Simulation summary

With r2SCAN+SOC, we obtain for ZrAuGa (space group P-6m2) a density of states within about 0.4 eV of the Fermi level of 0.298 states/eV per atom.
Calculations on Sn$_3$Mg$_3$S$_4$Se$_2$ (space group No. 156) with r2SCAN yield a density of states within about 0.4 eV of the Fermi level of 0.088 states/eV per atom, a shear modulus (Hill average) of 31.41 GPa, a Young's modulus (Hill average) of 80.57 GPa, an elastic constant C11 of 91.06 GPa, an elastic constant C12 of 36.70 GPa and an elastic constant C13 of 48.70 GPa.
With r2SCAN, we obtain for B1 CrN a density of states within about 0.4 eV of the Fermi level of 0.483 states/eV per atom, a spin polarisation near the Fermi level of 84.15 % and a highest zone-centre vibration of the computed cell of 494.9 cm⁻¹.
With rVV10, we obtain for GaNb$_3$C$_2$ (space group No. 194) a density of states within about 0.4 eV of the Fermi level of 0.323 states/eV per atom.